DFT results

CdPb₃Se₄ (space group Pm3̄m, #221) / r²SCAN (remark: doubtful: the cell and its end members may not have kept one structure) / excess enthalpy over a mechanical mixture of Fm3̄m PbSe and Fm3̄m CdSe 44.83 meV per atom
Cd₃PbSe₄ (space group Pm3̄m, #221) / GGA-PBEsol (remark: doubtful: the cell and its end members may not have kept one structure) / excess enthalpy over a mechanical mixture of Fm3̄m PbSe and Fm3̄m CdSe 34.77 meV per atom
CdPbSe2 (space group C2/m) / mBEEF (remark: doubtful: it includes the strain energy of another functional's geometry) / excess enthalpy over a mechanical mixture of Fm3̄m PbSe and Fm3̄m CdSe 10.30 meV per atom